Simulation summary

isolated neutral P–Tl diatomic system, lowest electronic state found, positive when Tl carries the partial positive charge by scalar-relativistic r²SCAN -> net electric dipole at a pair distance of 0.25 Å 0.09 D, net electric dipole at a pair distance of 0.3 Å 4.65 D, net electric dipole at a pair distance of 0.35 Å 5.19 D, net electric dipole at a pair distance of 0.4 Å 2.78 D, net electric dipole at a pair distance of 0.45 Å 1.39 D, net electric dipole at a pair distance of 0.5 Å 1.04 D
gaseous TiCp(OMe), name: (cyclopentadienyl)(methoxo)titanium by ωB97M-V without VV10//ωB97X-D3(BJ) -> dipole moment μ 0.22 D
gaseous Si(allyl)F3 by PBE0-D3(BJ) -> μ 2.24 D, HOMO eigenvalue -7.76 eV, calculated E_LUMO − E_HOMO 7.41 eV, zero-point vibrational energy (ZPVE) 210.6 kJ mol⁻¹, S°(298 K) 376 J/(mol K), harmonic frequency of the mode with the highest IR intensity 971 cm-1
gaseous RhCp by ωB97X-D3(BJ) -> μ 1.63 D
an isolated pair of neutral Ge and Tl atoms, lowest electronic state found, positive if the Tl end is positive by scalar-relativistic r²SCAN -> net electric dipole at a pair distance of 1.4 Å 0.69 D, net electric dipole at a pair distance of 1.5 Å 0.87 D, net electric dipole at a pair distance of 1.6 Å 1.03 D, net electric dipole at a pair distance of 1.8 Å 1.29 D, net electric dipole at a pair distance of 2 Å 0.62 D, net electric dipole at a pair distance of 2.2 Å 0.97 D
gaseous SnI3 by PBE0-D3(BJ) -> μ 1.11 D, HOMO eigenvalue -6.89 eV, calculated E_LUMO − E_HOMO 2.10 eV, zero-point vibrational energy (ZPVE) 4.3 kJ mol⁻¹, S°(298 K) 397 J/(mol K), harmonic frequency of the mode with the highest IR intensity 205 cm-1
gaseous WCl3(OH), name: trichloro(hydroxo)tungsten by ωB97M-V without VV10//ωB97X-D3(BJ) -> dipole moment μ 1.94 D
gaseous MoH(NHSi(NH2)3)(CO)5 by ωB97X-D3(BJ) -> μ 2.09 D
isolated neutral Cd–Bi diatomic system, lowest electronic state found, positive when Bi carries the partial positive charge by scalar-relativistic r²SCAN -> net electric dipole at a pair distance of 2.6 Å 0.32 D, net electric dipole at a pair distance of 2.8 Å 0.09 D
gaseous Ga(CF3)3 by PBE0-D3(BJ) -> μ 0.01 D, HOMO eigenvalue -9.35 eV, calculated E_LUMO − E_HOMO 6.33 eV, zero-point vibrational energy (ZPVE) 107.0 kJ mol⁻¹, S°(298 K) 505 J/(mol K), harmonic frequency of the mode with the highest IR intensity 1175 cm-1
gaseous CH3NC(CH3)NCO by PBE0-D3(BJ) -> molecular dipole moment 0.52 D, energy of the highest occupied molecular orbital (HOMO) -7.72 eV, calculated frontier orbital energy gap 7.17 eV, zero-point vibrational energy (ZPVE) 264.4 kJ mol⁻¹, S°(298 K) 359 J/(mol K)
gaseous Fe(hfac)3, hfac: hexafluoroacetylacetonato by PBE0-D3(BJ) (remark: a ground state's spin is unsure) -> μ 0.02 D, HOMO eigenvalue -8.30 eV, calculated E_LUMO − E_HOMO 3.74 eV, zero-point vibrational energy (ZPVE) 534.0 kJ mol⁻¹, S°(298 K) 977 J/(mol K), harmonic frequency of the mode with the highest IR intensity 1244 cm-1